Simulation summary

Formula	Symmetry	System	Theory	Remark	Result
wurtzite GaN	P63mc	+1% biaxial strain in the (10-10) plane	Tersoff (force field)	-	strain energy 2.595 meV per atom; mean in-plane stress (negative in compression) 3.646 GPa
HfIn$_{3}$N$_{4}$	Pm-3m	-	r2SCAN	-	bulk modulus 188 GPa
GaPSe$_{4}$	P-42c	pressure: 0.5 GPa	HSEsol+SOC	-	calculated lowest direct band-gap energy E$_{dir}$ 2.501 eV
GaSc$_{3}$N$_{3}$As	P3m1	-	HSE06	doubtful: the cell is unstable against strain in DFT	single-crystal elastic constant C11 172.0 GPa; single-crystal elastic constant C12 82.50 GPa; single-crystal elastic constant C13 96.82 GPa; single-crystal elastic constant C33 167.0 GPa; single-crystal elastic constant C44 -35.05 GPa